* monoclinic Y4S2TeSeH4 (C2/m): GGA-PBEsol lowest zone-center optical phonon frequency (negative if imaginary) 99.98 1/cm, mean clamped-ion dielectric constant 9.104, long-wavelength refractive index n_∞ averaged over polarisation directions 3.017
* tetragonal mercury telluride (HgTe) (P4_2/mnm), +1% biaxial strain in the (001) plane: optPBE-vdW lowest zone-center optical phonon frequency (negative if imaginary) -26.46 1/cm